Formula; Case; Functional; Remark; Net spin on the atom (in its Voronoi cell) [electrons]
diamond cubic Si; monovacancy, charge -1, spin 1/2, about C2v symmetry, nucleus: Si with 3 Si at 2.35 to 2.40 Å, with the most spin, mean of 2 alike; r2SCAN on HSE06 geometries; "not the lowest state that a search found; the ground state is unsure"; 0.252